NpNiSn (Pnma) was studied in r2SCAN, where its n(Sn 5s) per atom summed over filled states equals 1.3, its EF-referenced center of mass of the occupied Sn 5s partial DOS equals -7.77 eV, its n(Sn 5p) per atom summed over filled states equals 2.8 and its EF-referenced center of mass of the occupied Sn 5p partial DOS equals -2.69 eV.

Within r2SCAN, FeZrHf (#12) is found to have a n(Hf 5d) per atom summed over filled states of 3.1, an EF-referenced center of mass of the occupied Hf 5d partial DOS of -1.78 eV, a n(Zr 4d) per atom summed over filled states of 3.1, an EF-referenced center of mass of the occupied Zr 4d partial DOS of -1.81 eV, a n(Fe 3d) per atom summed over filled states of 6.9 and an EF-referenced center of mass of the occupied Fe 3d partial DOS of -1.89 eV.

PaFeSi₂O₈ (#119) was studied in r2SCAN+U, where its n(Si 3p) per atom summed over filled states equals 0.8, its centroid of the occupied Si 3p PDOS (E_VBM = 0) equals -4.00 eV, its n(O 2p) per atom summed over filled states equals 5.0 and its centroid of the occupied O 2p PDOS (E_VBM = 0) equals -2.46 eV.

Within r2SCAN, SnAg₃Y₂S₆ (#12) is found to have a n(S 3p) per atom summed over filled states of 4.8 and an EF-referenced center of mass of the occupied S 3p partial DOS of -3.32 eV.

Within r2SCAN, Al₃IrMg₂ (#166) is found to have a n(Ir 5d) per atom summed over filled states of 8.4, an EF-referenced center of mass of the occupied Ir 5d partial DOS of -3.36 eV, a n(Al 3p) per atom summed over filled states of 2.7 and an EF-referenced center of mass of the occupied Al 3p partial DOS of -4.09 eV.

Within r2SCAN, RhK₂RbH₆ (#225) is found to have a n(Rb 4p) per atom summed over filled states of 6.0, a centroid of the occupied Rb 4p PDOS (E_VBM = 0) of -10.74 eV, a n(K 3p) per atom summed over filled states of 6.0, a centroid of the occupied K 3p PDOS (E_VBM = 0) of -13.21 eV, a n(Rh 4d) per atom summed over filled states of 8.3 and a centroid of the occupied Rh 4d PDOS (E_VBM = 0) of -0.86 eV.

Within r2SCAN+rVV10, C₁₅H₁₂Br₂N₂ (#2) is found to have a n(C 2p) per atom summed over filled states of 2.7, a centroid of the occupied C 2p PDOS (E_VBM = 0) of -5.31 eV, a n(H 1s) per atom summed over filled states of 0.7, a centroid of the occupied H 1s PDOS (E_VBM = 0) of -6.00 eV, a n(N 2p) per atom summed over filled states of 3.4 and a centroid of the occupied N 2p PDOS (E_VBM = 0) of -4.37 eV.

AuHgRbS₂ (#13) was studied in r2SCAN+rVV10, where its n(S 3p) per atom summed over filled states equals 5.0 and its centroid of the occupied S 3p PDOS (E_VBM = 0) equals -2.76 eV.

Co₃Sc₂Ge₅ (#36) was studied in r2SCAN, where its n(Ge 4p) per atom summed over filled states equals 2.9 and its EF-referenced center of mass of the occupied Ge 4p partial DOS equals -3.64 eV.

Ta2Sb5S12 (C2/m) was studied in r2SCAN+rVV10, where its n(Ta 5d) per atom summed over filled states equals 3.6, its n(Sb 5s) per atom summed over filled states equals 1.9, its EF-referenced center of mass of the occupied Sb 5s partial DOS equals -9.10 eV, its n(Sb 5p) per atom summed over filled states equals 2.3, its n(S 3p) per atom summed over filled states equals 4.6 and its EF-referenced center of mass of the occupied S 3p partial DOS equals -3.67 eV.

Within r2SCAN, Er2CoGe2 (C2/m) is found to have a n(Ge 4p) per atom summed over filled states of 3.0 and an EF-referenced center of mass of the occupied Ge 4p partial DOS of -2.92 eV.

Within r2SCAN+rVV10, BeCd₄Te₅ (#82) is found to have a n(Cd 4d) per atom summed over filled states of 10, a centroid of the occupied Cd 4d PDOS (E_VBM = 0) of -8.34 eV, a n(Te 5s) per atom summed over filled states of 1.8, a centroid of the occupied Te 5s PDOS (E_VBM = 0) of -10.85 eV, a n(Te 5p) per atom summed over filled states of 4.9 and a centroid of the occupied Te 5p PDOS (E_VBM = 0) of -2.12 eV.

WLu₂O₆ (#13) was studied in r2SCAN, where its n(Lu 5d) per atom summed over filled states equals 1.1, its centroid of the occupied Lu 5d PDOS (E_VBM = 0) equals -2.97 eV, its n(Lu 4f) per atom summed over filled states equals 14, its centroid of the occupied Lu 4f PDOS (E_VBM = 0) equals -1.56 eV, its n(W 5d) per atom summed over filled states equals 3.0 and its centroid of the occupied W 5d PDOS (E_VBM = 0) equals -4.39 eV.

Within r2SCAN, SnAl₄Pd₃La₂ (#115) is found to have a n(La 5d) per atom summed over filled states of 2.1, an EF-referenced center of mass of the occupied La 5d partial DOS of -2.14 eV, a n(La 4f) per atom summed over filled states of 0.1, an EF-referenced center of mass of the occupied La 4f partial DOS of -1.75 eV, a n(Pd 4d) per atom summed over filled states of 9.3 and an EF-referenced center of mass of the occupied Pd 4d partial DOS of -3.48 eV.

Within r2SCAN, GaRhNi₂ (#119) is found to have a n(Ga 4p) per atom summed over filled states of 2.4 and an EF-referenced center of mass of the occupied Ga 4p partial DOS of -4.18 eV.

Within r2SCAN+U, Co3(PO4)2·H2O (P21/c) is found to have a n(O 2p) per atom summed over filled states of 5.1 and a centroid of the occupied O 2p PDOS (E_VBM = 0) of -3.93 eV.

PdZnO₃ (#148) was studied in r2SCAN, where its n(Zn 3d) per atom summed over filled states equals 9.9, its centroid of the occupied Zn 3d PDOS (E_VBM = 0) equals -4.80 eV, its n(Pd 4d) per atom summed over filled states equals 7.9, its centroid of the occupied Pd 4d PDOS (E_VBM = 0) equals -3.77 eV, its n(O 2p) per atom summed over filled states equals 5.0 and its centroid of the occupied O 2p PDOS (E_VBM = 0) equals -3.36 eV.

Ga₂InAuBa (#44) was studied in r2SCAN, where its n(In 5p) per atom summed over filled states equals 2.2, its EF-referenced center of mass of the occupied In 5p partial DOS equals -3.16 eV, its n(Ga 4s) per atom summed over filled states equals 1.3, its EF-referenced center of mass of the occupied Ga 4s partial DOS equals -5.94 eV, its n(Ga 4p) per atom summed over filled states equals 2.3 and its EF-referenced center of mass of the occupied Ga 4p partial DOS equals -2.80 eV.

GaZn₂Ni₃ (#164) was studied in r2SCAN, where its n(Ni 3d) per atom summed over filled states equals 9.0, its EF-referenced center of mass of the occupied Ni 3d partial DOS equals -1.96 eV, its n(Zn 3d) per atom summed over filled states equals 10, its EF-referenced center of mass of the occupied Zn 3d partial DOS equals -7.57 eV, its n(Ga 4s) per atom summed over filled states equals 1.3 and its EF-referenced center of mass of the occupied Ga 4s partial DOS equals -7.70 eV.

Within r2SCAN+rVV10, C₁₇H₁₂F₄O (#2) is found to have a n(C 2p) per atom summed over filled states of 2.7, a centroid of the occupied C 2p PDOS (E_VBM = 0) of -5.18 eV, a n(H 1s) per atom summed over filled states of 0.7, a centroid of the occupied H 1s PDOS (E_VBM = 0) of -5.38 eV, a n(O 2p) per atom summed over filled states of 4.3 and a centroid of the occupied O 2p PDOS (E_VBM = 0) of -4.56 eV.

TiBeRbTe₃ (#11) was studied in r2SCAN+rVV10, where its n(Te 5p) per atom summed over filled states equals 4.6 and its EF-referenced center of mass of the occupied Te 5p partial DOS equals -2.88 eV.

In₅NbZr₆ (#65) was studied in r2SCAN, where its n(In 5p) per atom summed over filled states equals 2.3 and its EF-referenced center of mass of the occupied In 5p partial DOS equals -2.53 eV.

Within r2SCAN+rVV10, C₁₂H₁₄O₅S (#2) is found to have a n(C 2p) per atom summed over filled states of 2.7, a centroid of the occupied C 2p PDOS (E_VBM = 0) of -3.99 eV, a n(H 1s) per atom summed over filled states of 0.7, a centroid of the occupied H 1s PDOS (E_VBM = 0) of -5.40 eV, a n(O 2p) per atom summed over filled states of 4.6 and a centroid of the occupied O 2p PDOS (E_VBM = 0) of -3.58 eV.

Sc₃NiI₃ (#11) was studied in r2SCAN+rVV10, where its n(Ni 3d) per atom summed over filled states equals 8.7, its EF-referenced center of mass of the occupied Ni 3d partial DOS equals -2.54 eV, its n(Sc 3d) per atom summed over filled states equals 1.9, its EF-referenced center of mass of the occupied Sc 3d partial DOS equals -2.21 eV, its n(I 5p) per atom summed over filled states equals 5.4 and its EF-referenced center of mass of the occupied I 5p partial DOS equals -4.64 eV.